Simulation summary

bare W(110) surface, reaction AlMe2(OiPr) → AlMe(OiPr)* + Me* (AlMe2(OiPr) = isopropoxodimethylaluminium) at a full inhibitor layer of aniline (bound by aniline → C6H6N* + ½ H2; 2.7 per nm²), 1.48 nm² supercell
functional: rev-vdW-DF2//r2SCAN+rVV10
remark: not checked against measurements; the inhibitors move aside, over an unknown barrier
energy change of reaction from isolated reactants to adsorbed products: -0.28 eV

α-cristobalite SiO2(101) with 4.9 single silanols per nm², reaction Mo(CO)6 → Mo(CO)5* + CO, 1.63 nm² cell
functional: r2SCAN+rVV10
remark: not checked against measurements
energy change of reaction from isolated reactants to adsorbed products: 0.25 eV
energy of the separated products relative to the separated reactants: 0.44 eV
by-product desorption energy: 0.19 eV

aminated monoclinic HfO₂(001) with 3.8 × 10¹⁴ cm⁻² bridging NH₂ and 3.8 × 10¹⁴ cm⁻² bridging OH, reaction [C4H9S]* + HfCl4 → Cl* + [C4H9S]HfCl3 at a full inhibitor layer of butanethiol (bound by BuSH + NH2* → C4H9S* + NH3; 3.8 per nm²), less one molecule per cell,, 1.06 nm² supercell
functional: r2SCAN+rVV10
remark: not checked against measurements; the slab has a lower form
energy of the separated products relative to the separated reactants: 0.57 eV

bare TiN(100), reaction SiMe2(nOct)(NMe2) → SiMe2(nOct)* + NMe2* (SiMe2(nOct)(NMe2) = (dimethylamino)dimethyl(octyl)silane), 1.78 nm² cell
functional: r2SCAN+rVV10
remark: not checked against measurements
reaction energy to the adsorbed products relative to the separated reactants (annealed surface): -1.13 eV

a-MoO₃ with 4.1 OH/nm² (Mo native oxide model), reaction O-H* + Ru(EtCp)2 → O-Ru(EtCp)* + EtCpH (Ru(EtCp)2 = bis(ethylcyclopentadienyl)ruthenium) at a full inhibitor layer of bis(dimethylamino)dimethylsilane (bound by SiMe2(NMe2)2 + H* → SiC4H12N* + C2H7N; 2.0 per nm²), 1.46 nm² supercell
functional: optB88-vdW//r2SCAN+rVV10
remark: not checked against measurements; a structure isn't fully relaxed; one patch of a glass that a learned potential made
energy of the separated products relative to the separated reactants: 0.66 eV

bare Cu(111), reaction Co(iPr-amd)2 → C16H33CoN4* + H* (by C-H scission; Co(iPr-amd)2 = bis(N,N'-diisopropylacetamidinato)cobalt), 1.48 nm² cell
functional: rev-vdW-DF2//r2SCAN+rVV10
remark: not checked against measurements
energy change of reaction from isolated reactants to adsorbed products: -1.16 eV

β-Si3N4(0001) with 6.0 OH and 6.0 NH per nm², carrying the product of O-H* + Mo(PhEt)2 → O-Mo(PhEt)(PhEt·H)*, reaction Mo(PhEt)(PhEt·H)* + H2 → MoH(PhEt)(PhEt·H)* + H* (with that H on an atom that held the fragment), 1.50 nm² supercell
functional: rev-vdW-DF2//r2SCAN+rVV10
remark: not checked against measurements; a product has no bond to the surface, and might desorb; other bonds change too; the reference surface relaxed to a lower form; the slab has a lower form; the surface rearranged as it relaxed
energy change of reaction from isolated reactants to adsorbed products: -0.54 eV